Simulation summary

Compound; System; Functional; Remark; Conduction band minimum below the vacuum level [eV]
GaTe; sheet, +0.75% biaxial strain in its plane; r²SCAN; -; 3.75
GeBi2Te4; isolated sheet; PBEsol; -; 4.35
Bi2Sb4Se6Te3; sheet, -1.2% biaxial strain in its plane; PBE+D3(BJ); -; 4.67
Ge4Te3S; isolated sheet; PBE+rVV10L; -; 3.46
NiPtO4; sheet, +4% biaxial strain in its plane; PBEsol; -; 6.72
ZrTiSeS3O2; sheet, +4% biaxial strain in its plane; r²SCAN; doubtful; 4.68
NaBiCl4; sheet; HSE06; -; 4.39
GeSSe; isolated sheet, at the lattice parameters of HfSSe; optB88-vdW; doubtful; 6.40
Sn3MgO4; sheet, +1.5% biaxial strain in its plane; RPBE+D3(BJ); doubtful; 1.86
BiSbS3; isolated sheet, in-plane εxx = εyy = +0.8%; optB88-vdW; doubtful; 5.73
WSSe; sheet, -0.75% biaxial strain in its plane; PBE; doubtful; 3.98
SnGeSe2; sheet, +2% uniaxial strain along a shortest lattice vector; r²SCAN; doubtful: it relaxed to a cell whose proportions differ from the given one's by over 8%; 3.59
BiSbSTe2; isolated sheet, in-plane εxx = εyy = -0.5%; PBE; -; 4.35
PbBi2Te4; sheet; WC; -; 4.43
Sn3Se4S2; isolated sheet, +2% in-plane uniaxial strain perpendicular to the shortest lattice vector; HSE06@PBE; -; 5.14
InGaTe2; sheet; r²SCAN; doubtful; 3.96
CoCl2; isolated sheet, +1% in-plane uniaxial strain perpendicular to the shortest lattice vector; r²SCAN; -; 5.42
InSbS3; sheet, on the lattice of InSbSe3; PBEsol; doubtful; 5.22
Pt2SnS2Te3Se; isolated sheet, -1.2% uniaxial strain along the shortest lattice vector; PBE0@PBE; doubtful; 3.76
BiScSb2Te6; isolated sheet, in-plane εxx = εyy = +1%; r²SCAN; doubtful; 3.99
VSe2; isolated sheet; PBE; -; 5.35
GaSe; isolated sheet, +1% uniaxial strain along the shortest lattice vector; PBEsol; -; 3.85
Bi2BrICl4; isolated sheet, in-plane εxx = εyy = +1.5%; HSE06@PBE; doubtful; 4.03
Hf4S3Te3Se2; isolated sheet, in-plane εxx = εyy = +2%; HSE06; -; 4.75
HfS2; sheet; WC; -; 5.19
As2S3; isolated sheet, +2% in-plane uniaxial strain perpendicular to the shortest lattice vector; PBEsol; -; 3.91
Sn2S3Se; isolated sheet; PBEsol; -; 5.28
GaIn3Se4; isolated sheet, in-plane εxx = εyy = +1%; revPBE+D3; doubtful; 3.92
TiPbBr6; isolated sheet, +1.6% uniaxial strain along the shortest lattice vector; LDA; -; 5.38
Zr3Hf2S10; isolated sheet, in-plane εxx = εyy = +1.2%; PBE; -; 5.19
SnHfSSe3; sheet; HSE06; -; 6.03
BiSbTe3; isolated sheet; PBE+rVV10L; -; 4.29